DFT results

[MS-PBEl] Ga2SiTe in I-42d: reciprocal of the direction-averaged inverse hole effective mass = 0.154 m₀
[HISS] Cl3LiZn, neutral missing Li atom in a sheet, supercell of 40 atoms (remark: doubtful): ionization energy = 8.6 eV
[HSE06] FeMnP2Zr in I-4m2, No. 119, Hf replacing Zr, 1 out of 5: substitutional energy = 0.3 eV
[MS0] CrMo2N4Nb in P3m1, No. 156: density of electronic states g(E) within roughly 0.4 eV on either side of the Fermi level = 0.508 states/eV per atom
[HSE06] AuBaBiPtSb in P21/m, No. 11, (010) surface, 9.6 Å thick layer: calculated band gap = 0.0 eV
[PBEsol+DMFT] AlCo2Fe2 in R-3m, No. 166, (0001) surface, 8.3 Å thick layer: largest paramagnetic-state d-shell local moment at long times = 2.617 μ_B, largest instantaneous d-shell magnetic moment = 2.787 μ_B
[HSE06] ordered ZnSe0.5Te0.5 in I-42d, No. 122, (110) surface, 6.2 Å thick layer: surface energy γ = 0.3 J/m²
[vdW-DF3-opt1] Al3Pt4Zn in I4/mmm, No. 139, (100) surface, 10.0 Å thick layer (remark: doubtful: it includes the strain energy of another functional's geometry): surface energy γ = 1.6 J/m²
[vdW-DF2] Ca2Cr2O5 in Cm, No. 8, Co replacing Cr (4-fold site), 1 out of 8 (remark: not the ground state; doubtful: it includes the strain energy of another functional's geometry): substitutional energy = 1.3 eV
[HSE06] ordered Mg0.5Cd0.5S in P-4m2, No. 115, neutral missing Cd atom, supercell of 32 atoms: calculated largest eigenvalue gap in the neighborhood of the Fermi level = 2.440 eV, calculated gap between the highest occupied and lowest unoccupied levels = 0.243 eV, total magnetic moment per cell = 2 μ_B, highest spin magnetic moment among all atomic sites = 0.331 μ_B
[mBEEF] Al2C2CrHf3 in P3m1, No. 156, neutral O in an interstitial position, supercell size: 32 atoms, reference: pure elements (remark: doubtful: it includes the strain energy of another functional's geometry): defect formation enthalpy ΔHf = -4.3 eV
[HSE06] N6NbTa4V in P-6, No. 174, neutral missing Ta atom (site 2 of 3), supercell size: 36 atoms, reference: pure elements (remark: doubtful: it includes the strain energy of another functional's geometry): defect formation enthalpy ΔHf = 5.8 eV
[HSE06] BaPdP in P63/mmc, (11-20) surface, 10.4 Å film: work function Φ = 3.1 eV
[r2SCAN] Ga5Ir6Ni, thin (001)-oriented layer, approx. thickness: 13 Å, orientation: {110} (parent cubic basis), substitution: Cd for outermost Ga (remark: doubtful): work function Φ = 4.8 eV
[HISS] Ni4Pt in I4/m, No. 87, (110) surface, 4.0 Å thick layer: calculated band gap = 0.0 eV
[PBEsol] AgCu5Ni in R3m, No. 160: E_form = 0.1 eV atom⁻¹